Computed values

| Formula | System | Functional | Remark | ΔE of ligand uptake [eV] |
|---|---|---|---|---|
| CrF3(01-12) at its fivefold site | reaction Cr(CH3)2* + F* + Al(CH3)3(g) → Cr(CH3)3* + AlF(CH3)2(g) at a top Cr atom (originally bonded to 5 F), surface unit cell of 1.27 nm² | r²SCAN+rVV10 | not checked against measurements; a state may be metastable; includes a rearrangement of the surface | 1.35 |
| (100) HfF4 surface | reaction Hf(THF)* + THF(g) → Hf(THF)2* at a top Hf atom (originally bonded to 6 F), surface unit cell of 1.52 nm² | RPBE//r²SCAN+rVV10 | not checked against measurements | 0.39 |
| LaF3(0001) | reaction La(CH3CN)* + CH3CN(g) → La(CH3CN)2* at a top La atom (originally bonded to 9 F), 1.33 nm² cell | ωB97M-V//r²SCAN+rVV10 | not checked against measurements; a state may be metastable | -0.01 |
| beta-PbF2 (111) | reaction Pb(C2H5)* + F* + Zn(C2H5)2(g) → Pb(C2H5)2* + ZnF(C2H5)(g) at a top Pb atom (originally bonded to 7 F), surface unit cell of 1.35 nm² | r²SCAN+rVV10 | not checked against measurements; a state may be metastable; includes a rearrangement of the surface; may include a rearrangement of the surface | 1.19 |
| CoCl2(10-14) slab with one more CoCl2 unit | reaction Co(hfac)* + Cl* + Hhfac(g) → Co(hfac)2* + HCl(g) at the added Co atom (originally bonded to 4 Cl), surface unit cell of 1.49 nm² | ωB97M-V//r²SCAN+rVV10 | not checked against measurements | -0.19 |
| α-AlF3(01-12) carrying one AlF3 adspecies | reaction Al* + DME(g) → Al(DME)* (DME = 1,2-dimethoxyethane) at the added Al atom (originally bonded to 5 F), surface unit cell of 1.92 nm² | rev-vdW-DF2//r²SCAN+rVV10 | not checked against measurements; a state may be metastable | -1.92 |
| amorphous form of ZrF4 | reaction Zr(OCH3)3* + F* + CH3OH(g) → Zr(OCH3)4* + HF(g) at a top Zr atom (originally bonded to 6 F), surface unit cell of 1.39 nm² | HSE06-D3(BJ)//r²SCAN+rVV10 | not checked against measurements; a state may be metastable; one site of one small amorphous model | 0.73 |
| SnF4(001) | reaction Sn* + F* + HBr(g) → SnBr* + HF(g) at a top Sn atom (originally bonded to 6 F), 1.65 nm² cell | r²SCAN+rVV10 | not checked against measurements | -0.48 |
| (100) LiF surface | reaction Li* + F* + NH3(g) → Li(NH2)* + HF(g) at a top Li atom (originally bonded to 5 F), surface unit cell of 1.18 nm² | RPBE//r²SCAN+rVV10 | not checked against measurements | 2.40 |
| (01-12) InF3 surface | reaction In(dmae)* + F* + Hdmae(g) → In(dmae)2* + HF(g) (dmae = 2-dimethylaminoethoxide) at a top In atom (originally bonded to 6 F), surface unit cell of 1.17 nm² | RPBE//r²SCAN+rVV10 | not checked against measurements | 0.88 |
| (10-10) LaCl3 surface | reaction La(acnac)* + Cl* + Hacnac(g) → La(acnac)2* + HCl(g) (acnac = 4-iminopent-2-en-2-olate) at a top La atom (originally bonded to 8 Cl), surface unit cell of 1.96 nm² | RPBE//r²SCAN+rVV10 | not checked against measurements | 0.79 |
| fluorinated (-111) surface of monoclinic HfO2 with 18.3 F atoms per nm² | reaction Hf(acnac)2* + F* + Hacnac(g) → Hf(acnac)3* + HF(g) (acnac = 4-iminopent-2-en-2-olate) at a top Hf atom (originally bonded to 6 F; already out on the surface, 6.3 Å from its lattice site), for a reconstructed variant of the surface, lateral cell area 1.31 nm² | ωB97M-V//r²SCAN+rVV10 | not checked against measurements; crowded by its periodic images; includes a rearrangement of the surface; the surface has many rebuilt forms, and lower ones may exist; the surface is metastable, as it has a lower form | 0.26 |